{"formula": "B11 TiAu", "sg": "P4/nmm", "case": "Zr substituting for Au, 1 in 16", "xc": "GGA-PBEsol", "ΔE_sub [eV]": 1.3}
{"formula": "NaCdAs (sodium cadmium arsenide)", "sg": "Pnma", "case": "tin incorporated on the arsenic sublattice, 25% Sn doping", "xc": "r²SCAN", "average nearest-neighbor distance at the 9-coordinate dopant site [Å]": 3.094, "volume change per atom [%]": 4.447}
{"formula": "Mg-Y compound Mg₃Y₂", "sg": "P4/mmm", "case": "(110)-oriented surface, 5.3 Å thick layer", "xc": "HSEsol", "vacuum work function [eV]": 3.5}
{"formula": "Mg₂AgGaTe₄ (magnesium silver gallium telluride)", "sg": "I4̄2m", "case": "tin incorporated on the gallium sublattice, substituted fraction x = 1/4", "xc": "GGA-PBEsol", "ΔE_sub [eV]": 0.9}
{"formula": "hafnium germanate (HfGeO₄)", "sg": "I4₁/amd", "case": "(110)-oriented surface, 11.8 Å thick layer", "xc": "HSE", "ionisation energy [eV]": 8.9}
{"formula": "Ta-Mo compound TaMo₁₀", "sg": "C2/m", "case": "(100)-oriented surface, 11.2 Å thick layer", "xc": "vdW-DF-C09", "vacuum work function [eV]": 3.5}
{"formula": "InGa₂Al₃P₆ (indium gallium aluminum phosphide)", "sg": "P3m1", "case": "neutral aluminum-on-indium antisite defect, 48-atom supercell, elemental reference states", "xc": "WC", "remark": "doubtful: it includes the strain energy of another functional's geometry", "energy of formation [eV]": -1.0}
{"formula": "Sc-Co-Cu-Sn compound ScCoCuSn", "sg": "F4̄3m", "case": "iron incorporated on the copper sublattice, substituted fraction x = 1/8", "xc": "r2SCAN+rVV10", "DOS within ~0.4 eV of E_F [states/eV per atom]": 0.635}
{"formula": "ordered GeS₀.₄Se₀.₄Te₀.₂", "sg": "Cm", "case": "(010)-oriented surface, 5.9 Å thick layer", "xc": "HSE", "CBM depth below vacuum [eV]": 4.0}
{"formula": "Zr3InB", "sg": "Pm-3m", "case": "C substituting for B, 25% C", "xc": "GGA-PBEsol", "DOS within ~0.4 eV of E_F [states/eV per atom]": 0.562}
{"formula": "RuPt2Al4", "sg": "R-3m", "case": "(11-20) surface, 10.5 Å film", "xc": "HSE12s+SOC", "vacuum work function [eV]": 4.9}
{"formula": "ordered GaAs₀.₃₇₅Sb₀.₆₂₅", "sg": "P1", "case": "neutral vacant gallium site (site 6 of 8), 32-atom supercell, elemental reference states", "xc": "HSE", "remark": "doubtful: it includes the strain energy of another functional's geometry", "energy of formation [eV]": 3.2}
{"formula": "BaScCuTe₃ (barium scandium copper telluride)", "sg": "P2₁/m", "case": "(110)-oriented surface, 7.6 Å thick layer", "xc": "r²SCAN", "CBM depth below vacuum [eV]": 3.0}
{"formula": "Sr-Pd-Ni-Ga compound SrPdNiGa₅", "sg": "Imm2", "case": "(010)-oriented surface, 7.1 Å thick layer", "xc": "LDA", "vacuum work function [eV]": 3.8}
{"formula": "Zr-Pb compound Zr₅Pb₃", "sg": "P6₃/mcm", "case": "titanium incorporated on the zirconium sublattice (8-fold site), substituted fraction x = 1/20", "xc": "HSE", "ΔE_sub [eV]": 0.3}
{"formula": "Ni₅GeS₂", "sg": "I4/mmm", "xc": "LDA", "remark": "doubtful: it includes the strain energy of another functional's geometry", "formation energy from the elements [eV per atom]": -0.5}
{"formula": "Ba-Sr-Al-Sn compound Ba₂Sr₃Al₅Sn", "sg": "P6̄m2", "case": "zinc incorporated on the aluminum sublattice (3-fold site), substituted fraction x = 1/20", "xc": "HSE12s", "remark": "doubtful", "DOS within ~0.4 eV of E_F [states/eV per atom]": 0.305}
{"formula": "ZrSn2SSe5", "sg": "Cm", "xc": "HSE06+D3(BJ)", "theoretical maximum gap around the Fermi energy [eV]": 0.847, "theoretical energy separation between the highest filled and lowest empty states [eV]": 0.847}
{"formula": "CsLiMgS2", "sg": "C2/m", "case": "Te substituting for S (5-fold site), 1 in 12", "xc": "GW (G₀W₀@HSE06)", "theoretical maximum gap around the Fermi energy [eV]": 4.341, "theoretical energy separation between the highest filled and lowest empty states [eV]": 4.341}
{"formula": "CsAcCl₄ (cesium actinium chloride)", "sg": "Fd3̄m", "xc": "r²SCAN", "CBM effective mass [m_0]": 1.02}
{"formula": "Mo-Ru-Co compound MoRu₂Co", "sg": "P6̄m2", "case": "(112̄0)-oriented surface, 8.1 Å thick layer", "xc": "PBEsol+DMFT", "max. long-lived d moment (PM state) [μB]": 1.260, "largest instantaneous d-shell magnetic moment [μB]": 1.808, "quasiparticle mass enhancement factor m*/m_b": 2.018}
{"formula": "Y2ZrAs3", "sg": "I4/mmm", "xc": "mBEEF", "remark": "doubtful: it includes the strain energy of another functional's geometry", "formation energy from the elements [eV per atom]": -1.5}
{"formula": "NbIr", "sg": "Pmma", "case": "Zn substituting for Ir (site 1 of 2), 1 in 12", "xc": "r²SCAN", "ΔE_sub [eV]": 1.1}
{"formula": "MgRuCo2C", "sg": "P4/mmm", "case": "neutral Mg vacancy, 30-atom cell", "xc": "HSE", "DOS within ~0.4 eV of E_F [states/eV per atom]": 0.195, "electron spin polarization in an energy window around E_F [%]": 27.68, "net spin magnetization integrated over the cell [μB]": 19.91, "maximum spin magnetic moment on a single atom [μB]": 1.844}